- amorphous SiO2 with 4.1 OH/nm², band of the rock of CH3 bonded to N (mixed with the rock of CH3 bonded to C; the higher in wavenumber of 2 such; 2 modes per cell) at the reacting site before the step (O)2Hf(NEtMe)2* + H2O → (O)2Hf(NEtMe)(OH)* + HNEtMe (earlier: Hf(NEtMe)4 binds at O-H and loses NEtMe as HNEtMe, then the grafted group loses NEtMe as HNEtMe to another O-H), 1.5 nm² cell: r2SCAN+rVV10 (remark: such values missed their lab check in r2SCAN+rVV10; one small patch, and a learned potential made the glass) intensity-weighted centroid of the harmonic frequencies 1236 cm-1